First-principles data

BaCu<sub>2</sub>Ge<sub>2</sub>O<sub>7</sub> (Pnma, No. 62) was studied in r2SCAN shifted to the HSE06 gap, where its energy at which direct absorption first reaches 1 per micrometre equals 4.12 eV, its calculated absorption threshold measured from the band-gap energy equals 0.01 eV, its energy at which direct absorption first reaches 10 per micrometre equals 4.14 eV, its linear absorption coefficient (direct transitions, 589 nm) equals 0.00 per μm and its ideal solar cell efficiency η (thickness L = 0.5 μm, direct absorption) equals 0.0 %.

CoAlO<sub>3</sub> (R-3, No. 148) was studied in r2SCAN+U, where its effective mass of electrons equals 2.40 m₀.

NaBiWO<sub>4</sub>(SO<sub>4</sub>) (I-4, No. 82) was studied in DFT-r2SCAN, where its density of states effective mass for electrons equals 8.0 m₀, its effective DOS N<sub>c</sub> (T = 300 K) equals 5.7e+20 cm^-3, its energy difference between the first and second conduction bands equals 0.32 eV, its hole eff. mass equals 1.6 m₀, its hole DOS effective mass equals 4.0 m₀ and its effective density of states at the valence band edge at room temperature equals 2e+20 cm^-3.

SrCa<sub>5</sub>Ag<sub>6</sub> (P2/m, No. 10) was studied in DFT-r2SCAN, where its average volume of strontium atoms by Bader partitioning equals 20.4 Å3, its average volume of calcium atoms by Bader partitioning equals 15.3 Å3 and its average volume of silver atoms by Bader partitioning equals 35.4 Å3.

Y<sub>4</sub>Ag<sub>2</sub>AuGa (R-3m, No. 166) was studied in DFT-r2SCAN, where its CIE 1976 lightness equals 71, its redness (a*) equals -1, its colour coordinate b* equals 2 and its chroma (C*<sub>ab</sub>) equals 2.

MgAgZn<sub>4</sub> (F-43m, No. 216) was studied in DFT-r2SCAN (remark: metallic, and in good metals electrons carry most of the heat), where its electronic part of the thermal conductivity at room temperature derived from the electrical resistivity via the W–F law equals 66 W/m-K, its Pugh ratio (K/G) equals 1.93, its longitudinal speed of sound equals 4.59 km/s, its transverse acoustic velocity equals 2.54 km/s, its average acoustic velocity equals 2.83 km/s, its Debye temperature equals 339 K and its minimal lattice thermal conductivity (k<sub>min</sub>) equals 0.87 W/m-K.

Within DFT-r2SCAN, Ba<sub>4</sub>RhAg<sub>2</sub> (C2/m, No. 12) is found to have a CIE 1976 lightness of 75, a redness (a*) of 0.00, a colour coordinate b* of 0.00 and a chroma (C*<sub>ab</sub>) of 0.00.

Cs3Tl3PbI8 (R-3m) was studied in r2SCAN+rVV10, where its average volume of cesium atoms by Bader partitioning equals 40.9 Å3, its average volume of thallium atoms by Bader partitioning equals 34.6 Å3, its average volume of lead atoms by Bader partitioning equals 27.4 Å3 and its average volume of iodine atoms by Bader partitioning equals 55.0 Å3.

Ra<sub>3</sub>PoSe<sub>2</sub> (P-3m1, No. 164) was studied in r2SCAN+rVV10, where its hole effective mass in the ab plane equals 1.1 m₀ and its m<sub>h</sub>* along c equals 4.2 m₀.

Ni<sub>5</sub>ZnAl<sub>4</sub> (P4/mmm, No. 123) was studied in DFT-r2SCAN, where its spectral extent of optical hyperbolicity equals 0.00 eV and its mean imaginary dielectric constant ε₂ due to interband transitions at wavelengths of 800 to 2500 nm equals 13.

Sc<sub>2</sub>Ni<sub>6</sub>B (R-3m, No. 166) was studied in DFT-r2SCAN, where its cell volume per atom equals 11.8 Å3/atom.

Ag2PSe3 (P212121) was studied in r2SCAN shifted to the HSE06 gap, where its refractive index along the a axis at 589 nm equals 3.44, its refractive index along the b axis at 589 nm equals 3.46 and its c-axis refractive index at 589 nm equals 3.19.